Simulation summary

PBE+D3(BJ) gives a neutral As-on-S antisite (site 2 of 3) in a sheet of As4S3Se3 (30-atom cell, from the pure elements) a ΔE<sub>f</sub> of 1.36 eV.
DFT (PBE) predicts that the (100) surface of PtNiGeSi in P21 (14.6 Å film) has a surface energy of 0.60 J/m2.